First-principles data

Within PBEsol, the point defect Sb_Se in Ba3BrInSe4 (space group No. 69) (sublattice concentration 1/16) is found to have a calculated ε(lowest unoccupied) − ε(highest occupied) of 0.306 eV. Within HSE06, the point defect v_O⁰ (4-fold site) in HfO4V (space group No. 13) (supercell size: 24 atoms) is found to have a calculated ε(lowest unoccupied) − ε(highest occupied) of 0.911 eV, a total magnetization of the cell of 4 μ_B and a highest spin moment of any atom of 1.547 μ_B. Within HSE06+D3(BJ), the point defect Ti_Bi (site 2 of 3) in Bi3InSe6 (space group No. 8) (sublattice concentration 1/9) is found to have a calculated ε(lowest unoccupied) − ε(highest occupied) of 0.896 eV, a total magnetization of the cell of 1 μ_B and a highest spin moment of any atom of 0.917 μ_B. Within optPBE-vdW, the point defect V_O⁰ (site 1 of 2) in CaCr2O8Sr (space group No. 119) (supercell size: 36 atoms) is found to have a calculated ε(lowest unoccupied) − ε(highest occupied) of 0.043 eV. The point defect As_i⁰ in Al2As6In5P (space group No. 44) (supercell size: 28 atoms) was studied in r2SCAN (remark: doubtful: the moment doesn't fit the electron count, so bands are partly filled on this k-mesh), where its calculated ε(lowest unoccupied) − ε(highest occupied) equals 0.000 eV. Within HSE06+D3(BJ), a neutral O vacancy (site 3 of 4) in CuI2O6 (space group P21/m) (36-atom cell) is found to have a calculated ε(lowest unoccupied) − ε(highest occupied) of 1.836 eV, a total magnetization of the cell of 4 μ_B and a highest spin moment of any atom of 0.786 μ_B. The point defect V_H⁰ in CaH2O2 (space group No. 164) (supercell size: 70 atoms) was studied in HSE06, where its calculated ε(lowest unoccupied) − ε(highest occupied) equals 3.134 eV, its total magnetization of the cell equals 1 μ_B and its highest spin moment of any atom equals 0.735 μ_B. Within HSE06, a neutral O vacancy (site 1 of 5) in Ca2CrPO7 (space group Cm) (33-atom cell) is found to have a calculated ε(lowest unoccupied) − ε(highest occupied) of 0.412 eV, a total magnetization of the cell of 5 μ_B and a highest spin moment of any atom of 2.123 μ_B.